[r²SCAN] IrRuSc₂ in P4/mmm, tetragonal: compression modulus = 167 GPa
[r²SCAN] Cu2MnSnSe2S2 in C2: compression modulus = 66 GPa